PBEsol run on Ti5Co [P4/mmm] finished: magnetic moment = 0.0 Bohr magnetons per atom